When CaHMnP (P6_3mc) is calculated with r2SCAN meta-GGA (remark: not the ground state; doubtful: it relaxed to a cell whose proportions differ from the given one's by over 8%), the V/N is 17.9 Å³/atom.
When intermetallic MnCo3Ga2 (P-3m1) (pressurized to 3 GPa) is calculated with GGA-PBEsol, the V/N is 11.3 Å³/atom.